(Si2O)≡Si• + F near the interface of Hf$_{0.5}$Zr$_{0.5}$O$_2$/SiO$_2$ on Si(001), in the silicon layer, 0.5 Å away from interface 4 with SiO$_2$, bottom (001) face; DFT (r2SCAN) (remark: one site in one model; the site was built around H, so may be tight; a lower structure may be missing; not checked against measurements); BE w.r.t. interstitial F at 6.6 Å into Si (BE > 0 if bound, E$_F$ = E$_{VBM}$ of Si) 3.18 eV; E$_{bind}$ w.r.t. interstitial F lying 6.6 Å into the Si (mid-gap Fermi energy in Si, positive for exothermic binding) 3.55 eV; binding energy relative to interstitial F at a depth of 6.6 Å in the Si (positive if bound) with the Fermi level at the Si conduction band minimum 3.58 eV